First-principles data

Formula  Case  Theory  Remark  Mean size of the quadrupole coupling C_Q of ⁷¹Ga (over all) [MHz]  Mean size of the quadrupole coupling C_Q of ⁷¹Ga (over the 22 bonded to 4 O) [MHz]
amorphous InGaZnO4 of low density (5.24 g/cm³)  24 Ga atoms, defect-free, quenched sample 7  HSE06 on r²SCAN geometries  such values missed their lab check; a learned potential made the glass  18.2  18.3